Q: What does r²SCAN with HSE06 band edges give for As on the B site in quartz-type boron arsenate (remark: further charges may be stable)?
A: The (2+/0) CTL above the VBM is 2.89 eV and the (2+/0) CTL below the CBM is 3.68 eV.

Task: estimate the r2SCAN result for Ga1 Pt1 Ti1 (10$\bar{1}$2) (space group P6$_3$/mmc, hexagonal) (terminated by PtGa over 2 Ti).
Answer: work function φ 4.38 eV

Q: What does r²SCAN with HSE06 band edges give for LiBeN2H5F4 (space group Pna21) (remark: only lower bounds; Its two limits cross in one growth, so at every Fermi level some native defect's formation energy is below zero, and by these energies the crystal would disorder or decompose in that growth)?
A: The p-type doping limit above the VBM is 3.72 eV.

Q: What does r2SCAN give for the (010) face of laffittite (AgHgAsS$_3$) (terminated by S over Hg, from the bulk band edges)?
A: The CBM depth below vacuum is 4.61 eV.

Task: estimate the r2SCAN result for Au3 Sc1 (010) (space group Pmmn, orthorhombic) (terminated by a half-occupied layer of ScAu over 2 Au).
Answer: mean in-plane tensile surface stress 1.1 N/m

Q: What does r²SCAN with HSE06 band edges give for substitutional As on the S site in Ag4 P2 S7 (space group C2/c, monoclinic) (4e site at (0, -0.0, 0.25), most favorable growth conditions for the defect)?
A: The defect formation energy with E$_F$ halfway between the VBM and CBM is 1.16 eV.

Task: estimate the HSE06 result for substitutional F on the O site neighboring substitutional S on the O site in B4 zinc oxide.
Answer: pairing energy (energy released on pairing) for F$_{O}^{+}$ + S$_{O}^{0}$ → (F$_{O}$-S$_{O}$)$^{+}$ 0.04 eV

Task: estimate the r2SCAN result for Cu1 Mn1 O8 P2 (011) (space group P2$_1$/m, monoclinic) (terminated by O over Cu and O, from the bulk band edges).
Answer: CBM depth below vacuum 7.75 eV

Task: estimate the DD-RSH-CAM result for a P-site vacancy in Na1 P1 Zn1 (space group P4/nmm, tetragonal) (remark: further charges may be stable).
Answer: (2+/+) CTL above the VBM 0.07 eV, (2+/+) CTL below the CBM 2.09 eV, (+/0) CTL above the VBM 1.45 eV, donor ionization energy (+/0) 0.70 eV, acceptor ionization energy (0/-) 1.59 eV and (0/-) CTL below the CBM 0.56 eV

Q: What does r²SCAN+rVV10 give for Ba3 Ga1 O1 (100) (space group Pnma, orthorhombic) (terminated by Ba over BaGaO)?
A: The E$_{surf}$ is 0.54 J m⁻².

Q: What does r²SCAN with HSE06 band edges give for interstitial O in MgTa2O6 (space group P42/mnm) (remark: further charges may be stable)?
A: The acceptor ionization energy (0/-) is 2.55 eV, the (0/-) CTL below the CBM is 1.85 eV, the (-/2-) CTL above the VBM is 2.57 eV and the (-/2-) CTL below the CBM is 1.84 eV.

Q: What does r²SCAN with HSE06 band edges give for interstitial H in C1 Ca4 N4 (space group Pnma, orthorhombic) (at the allowed chemical potentials that minimize its formation energy)?
A: The defect formation energy with E$_F$ halfway between the VBM and CBM is 0.38 eV.